| crystal | symmetry | method | result |
|---|---|---|---|
| Zr3Co2Ru | Cmmm | r2SCAN | average Bader volume of Zr 14.0 Å³; average Bader volume of Co 18.2 Å³; average Bader volume of Ru 22.5 Å³ |
| Ti8ZnSb2 | C2/m | r2SCAN | average Bader volume of Ti 14.7 Å³; average Bader volume of Zn 21.3 Å³; average Bader volume of Sb 29.1 Å³ |
| Ba5Pt2 | C2/c | r2SCAN | average Bader volume of Ba 39.4 Å³; average Bader volume of Pt 45.7 Å³ |
| Eu3InP3 | Pnma | r2SCAN+rVV10 | average Bader volume of Eu 20.9 Å³; average Bader volume of In 20.1 Å³; average Bader volume of P 31.4 Å³ |
| Sr2PdPt3Ga4 | P-4m2 | r2SCAN | average Bader volume of Sr 17.9 Å³; average Bader volume of Pd 21.1 Å³; average Bader volume of Pt 26.7 Å³; average Bader volume of Ga 15.2 Å³ |
| RbLiNbF6 | P-31c | r2SCAN | average Bader volume of Rb 27.1 Å³; average Bader volume of Li 2.9 Å³; average Bader volume of Nb 10.7 Å³; average Bader volume of F 16.6 Å³ |
| HfZr6Nb | Amm2 | r2SCAN | average Bader volume of Hf 23.5 Å³; average Bader volume of Zr 21.2 Å³; average Bader volume of Nb 29.3 Å³ |
| Y4SnBiN | Cmcm | r2SCAN+rVV10 | average Bader volume of Y 17.3 Å³; average Bader volume of Sn 45.5 Å³; average Bader volume of Bi 45.0 Å³; average Bader volume of N 15.5 Å³ |